Within GAM, S₆Se₂Sn₃Zr (P3m1) is found to have a calculated largest eigenvalue gap in the neighborhood of the Fermi level of 0.597 eV and a calculated ε(lowest unoccupied) − ε(highest occupied) of 0.597 eV. the AuCu₂In₄(100) surface (C2/m) (thickness t = 10.7 Å) was studied in HSE, where its calculated band gap equals 0.00 eV. CaSb2F12 (C2) was studied in r2SCAN+D3(BJ), where its volume per atom equals 14.4 Å³/atom. Within GGA-PBEsol, a neutral vacant sulfur site (Va_S) (next to 2 Mo and 1 Nb) in a sheet of Mo₂NbS₁₀W₂ (30-atom simulation cell) is found to have a vacuum work function of 5.66 eV. Silicon incorporated on the indium sublattice (Si_In) in ordered In₀.₅Ga₀.₅Sb (I-42d) (1/8 substitution) was studied in GGA-PBEsol (remark: doubtful), where its ΔE_sub equals 1.09 eV. the C49 titanium disilicide(110) surface (Cmcm) (thickness t = 13.6 Å) was studied in HSE12s, where its vacuum work function equals 3.31 eV. Experimentally, TiSi2 (Fddd) has a work function of 3.95 eV. AlAsGa₂N₂ (Imm2) was studied in r²SCAN, where its density of states within about 0.2 eV of the Fermi energy equals 0.073 states/eV per atom. Strontium incorporated on the rubidium sublattice (Sr_Rb) in H₆PdRb₂ (Fm-3m) (1/8 substitution) was studied in AM05 (remark: doubtful), where its net magnetic moment of the simulation cell (spin only) equals 0.001 Bohr magnetons and its max. atomic spin moment ms equals 0.000 Bohr magnetons. AgAu₃Ca₂S₈Si₂ (P2) was studied in r²SCAN, where its average nearest-neighbor distance around Au (CN = 2) equals 2.330 Å and its average nearest-neighbor distance around Ag (CN = 2) equals 2.406 Å. P₂S₄Zr₅ (R-3m) was studied in r2SCAN+D3(BJ), where its lattice parameter along the a axis equals 3.614 Å and its lattice parameter c equals 56.02 Å. N₆YZr₅ (C2/m) was studied in r²SCAN, where its lattice parameter along the a axis equals 5.672 Å, its lattice constant b equals 9.809 Å and its lattice parameter c equals 5.671 Å. the Ag₅Ga₄(110) surface (I4/mmm) (thickness t = 14.0 Å) was studied in GGA-PBEsol (remark: doubtful), where its density of states within about 0.2 eV of the Fermi energy equals 0.301 states/eV per atom. Silver incorporated on the tantalum sublattice (Ag_Ta) in TaSi₂ (tantalum disilicide) (P3₂12) (1/9 substitution) was studied in vdW-DF3-opt2, where its density of states within about 0.4 eV of the Fermi energy equals 0.311 states/eV per atom. ordered Sn₀.₂₅Ge₀.₅Si₀.₂₅Te₀.₅S₁.₅ (P1) was studied in SCAN+rVV10, where its hole eff. mass (directional harmonic avg.) equals 1.051 m₀. Within BEEF-vdW, the ordered Sc₀.₄In₀.₄Ga₀.₂N(010) surface (Immm) (thickness t = 4.6 Å) is found to have an electron affinity of 3.60 eV. Al substituting for In in Na5InS4 (P21/m) (1 in 4) was studied in r²SCAN, where its ΔE_sub equals -1.36 eV. Within HSE, indium incorporated on the zirconium sublattice (In_Zr) in orthorhombic SZO (Pnma) (1/8 substitution) (remark: doubtful: it includes the strain energy of another functional's geometry) is found to have a ΔE_sub of 8.84 eV. Silicon incorporated on the antimony sublattice (Si_Sb) in Ba₂Mg₄SbSn₃ (P-4m2) (1/4 substitution) was studied in BEEF-vdW (remark: doubtful), where its density of states within about 0.4 eV of the Fermi energy equals 0.267 states/eV per atom. Sb substituting for Bi in ZrPd6Bi (P4/mmm) (1 in 4) was studied in r²SCAN, where its lattice parameter along the a axis equals 4.034 Å, its lattice parameter c equals 8.116 Å, its average distance from the dopant site to its 12 nearest neighbors equals 2.865 Å and its atomic volume change ΔΩ/Ω0 equals -0.745 %. Within r²SCAN, a neutral Al vacancy (site 2 of 3) in Ga2Al3N4P (R3m) (30-atom cell, from the pure elements) is found to have a formation energy E_f of 0.61 eV. Si6Ge5C (P31m) was studied in PET-MAD-S 1.6 (machine-learned potential), where its bulk elastic modulus equals 93 GPa. A neutral vacant arsenic site (Va_As) (next to 1 As and 3 Pt) in As₈AuPt₃ (R-3) (24-atom simulation cell) was studied in r²SCAN, where its mean radial displacement of the defect's first coordination shell (positive outward) equals -0.044 Å and its maximum host-atom displacement Δr_max equals 0.304 Å. CoFe₄Ni₁₁ (P4/mmm) was studied in SOGGA (remark: doubtful: it includes the strain energy of another functional's geometry), where its formation energy equals -0.07 eV/atom. the beta-strontium cyanamide(11-20) surface (thickness t = 3.9 Å) was studied in SG4, where its valence band maximum below the vacuum level equals 4.72 eV.